| formula | space group | theory | result |
|---|---|---|---|
| HfNi2P2 | I4/mmm | MACE-MPA-0 (machine-learned potential) | shear modulus (Hill average) 58.42 GPa; Young's modulus (Hill average) 158.8 GPa; elastic constant C11 280.5 GPa; elastic constant C12 126.4 GPa; elastic constant C13 145.9 GPa; elastic constant C33 293.8 GPa |
| Hg2Zn3S3Se2 | R3m | Stillinger-Weber (force field) | shear modulus (Hill average) 25.58 GPa; Young's modulus (Hill average) 68.91 GPa; elastic constant C11 112.2 GPa; elastic constant C12 57.29 GPa; elastic constant C13 55.09 GPa; elastic constant C33 115.6 GPa |
| Al4InP4Sb | I-4 | PET-MAD-S 1.6 (machine-learned potential) | shear modulus (Hill average) 38.35 GPa; Young's modulus (Hill average) 96.87 GPa; elastic constant C11 110.4 GPa; elastic constant C12 41.96 GPa; elastic constant C13 51.34 GPa; elastic constant C33 102.8 GPa |
| MnCu2Ga | Fm-3m | PET-OMat-S (machine-learned potential) | shear modulus (Hill average) 35.35 GPa; Young's modulus (Hill average) 96.73 GPa; elastic constant C11 132.2 GPa; elastic constant C12 117.2 GPa; elastic constant C44 85.17 GPa; Poisson's ratio (Hill average) 0.368 |
| MgPbTi2O6 | Pmm2 | PBEsol | shear modulus (Hill average) 23.23 GPa; Young's modulus (Hill average) 62.25 GPa; Poisson's ratio (Hill average) 0.340; longitudinal speed of sound in a polycrystal 4.154 km/s; transverse speed of sound in a polycrystal 2.046 km/s |
| CaFeS2O8 | C2/m | MACE-MPA-0 (machine-learned potential) | shear modulus (Hill average) 28.35 GPa; Young's modulus (Hill average) 72.60 GPa; Poisson's ratio (Hill average) 0.281; longitudinal speed of sound in a polycrystal 5.580 km/s; transverse speed of sound in a polycrystal 3.082 km/s; elastic Debye temperature 430.9 K |
| TaVN | P-3m1 | PET-MAD-S 1.6 (machine-learned potential) | shear modulus (Hill average) 77.75 GPa; Young's modulus (Hill average) 210.7 GPa; elastic constant C11 401.2 GPa; elastic constant C12 130.6 GPa; elastic constant C13 176.3 GPa; elastic constant C33 417.0 GPa |
| Rb3ScAl2Sb3H3 | R3 | PBEsol | shear modulus (Hill average) 11.22 GPa; Young's modulus (Hill average) 29.13 GPa; highest zone-centre vibration of the computed cell 1566 cm⁻¹; energy of mixing from RbScSbH and RbAlSbH in the P3m1 structure 17.27 meV/atom; Poisson's ratio (Hill average) 0.298; longitudinal speed of sound in a polycrystal 3.275 km/s |